[GGA-PBE] β-manganese pyrovanadate in C2/m, #12, In_Mn, site fraction 1/6 (remark: not the ground state): a-axis lattice constant = 6.400 angstrom, unit-cell parameter b = 8.840 angstrom, cell length c = 5.077 angstrom, average nearest-neighbor distance at the 6-coordinate dopant site = 2.199 angstrom, ΔV_atom/V_atom = 1.302 %
[LDA] RbTl₃Ga₄Se₄Te₄ in C222, #21: hole effective mass mh* harmonically averaged over directions = 0.453 m0